Simulation summary

PBE run on HfAl2SrO6 [Imm2, #44], biaxial ε∥ = +1.6%, (001) plane finished: harmonic average of the effective mass of holes over crystal directions = 1.226 m0, strain-induced change in total energy = 4.486 meV per atom, avg. in-plane stress (+ = tension) = 4.409 GPa
PBEsol run on ilmenite-type SnZnO3 [R-3, #148], biaxial ε∥ = +0.5%, (10-10) plane finished: length of lattice vector c = 14.11 angstrom, density = 6.694 g/cm^3, avg. NN distance rNN = 2.035 angstrom, minimum first-shell coordination distance d_min of O = 2.027 angstrom, longest O–neighbour distance in the first coordination sphere = 2.306 angstrom, strain along the (10-10) plane normal = -0.451 % [measured: unstrained SnZnO3 (ilmenite, R-3): a = 5.284, c = 14.091 Å (powder X-ray diffraction)]
PBEsol run on InGaAlP3 [Cm] finished: bulk modulus B0 = 79 GPa
PBE run on AsTaTe4 [Cmmm], at 1 GPa finished: volume per atom = 31 A^3/atom